MoO₄W [Cm], ultrathin sheet, 2-layer stack by r²SCAN+D3(BJ) -> IP 6.55 eV
GeSi [P3m1], (112̄0) face, film thickness: 7.8 Å, termination: H by GGA-PBEsol -> IP 4.55 eV
Ge3Si [P63mc], (10-10) surface, 6.9 Å film, hydrogen-capped by GGA-PBE -> IP 4.57 eV
quartz-type germania, (0001) face, film 5.8 angstroms in thickness by DFT-LDA -> IP 8.31 eV